Simulation summary

r²SCAN+rVV10 run on K3SbSeS3 [R3c] finished: ΔH_f = -1.07 eV atom⁻¹
r2SCAN meta-GGA run on NiPd6Ga [Cmmm] finished: ΔH_f = -0.22 eV atom⁻¹
r2SCAN meta-GGA run on PdAu2Sn3 [R-3c] finished: ΔH_f = -0.25 eV atom⁻¹
r²SCAN+rVV10 run on C16H28Cu4I4N4O2S2 [P-1] finished: ΔH_f = -0.19 eV atom⁻¹
r2SCAN meta-GGA run on Ca3EuCl4F4 [P4mm] finished: ΔH_f = -3.51 eV atom⁻¹
r²SCAN+U run on MgMn5O9F [P1] finished: ΔH_f = -2.11 eV atom⁻¹
r²SCAN+rVV10 run on PuTeBr [Cmcm] finished: ΔH_f = -1.58 eV atom⁻¹
r2SCAN meta-GGA run on Y8Si11 [Imm2] finished: ΔH_f = -0.79 eV atom⁻¹
r²SCAN+rVV10 run on SrPdPtBi2 [P21/m] finished: ΔH_f = -0.62 eV atom⁻¹
r²SCAN+U run on LuCo2CmO6 [Pmc21] finished: ΔH_f = -2.49 eV atom⁻¹
r2SCAN meta-GGA run on TaNb3Mn4 [P4/mmm] finished: ΔH_f = -0.02 eV atom⁻¹
r2SCAN meta-GGA run on ScFeGe2 [Pbam] finished: ΔH_f = -0.48 eV atom⁻¹
r2SCAN meta-GGA run on CuSnSbO6 [P42nm] finished: ΔH_f = -1.36 eV atom⁻¹
r2SCAN meta-GGA run on CaAu2Ga2 [P4/nmm] finished: ΔH_f = -0.60 eV atom⁻¹
r2SCAN meta-GGA run on MnRh6Pd [P4/mmm] finished: ΔH_f = -0.06 eV atom⁻¹
r²SCAN+rVV10 run on K2CePuS4 [P2/m] finished: ΔH_f = -2.06 eV atom⁻¹
r²SCAN+rVV10 run on PtRhS4 [C2/m] finished: ΔH_f = -0.46 eV atom⁻¹
r2SCAN meta-GGA run on Sc2Cu [Cmcm] finished: ΔH_f = -0.14 eV atom⁻¹
r2SCAN meta-GGA run on La3Rh3Ga8 [Immm] finished: ΔH_f = -0.77 eV atom⁻¹
r2SCAN meta-GGA run on Sr3Ni2Sn4 [C2/m] finished: ΔH_f = -0.54 eV atom⁻¹
r2SCAN meta-GGA run on YSc2Si4 [Immm] finished: ΔH_f = -0.77 eV atom⁻¹
r²SCAN+rVV10 run on NpF5 [C2/c] finished: ΔH_f = -3.55 eV atom⁻¹
r2SCAN meta-GGA run on PmPdSbO6 [P-31c] finished: ΔH_f = -1.88 eV atom⁻¹
r2SCAN meta-GGA run on MgRhCuAu [Pmmm] finished: ΔH_f = -0.31 eV atom⁻¹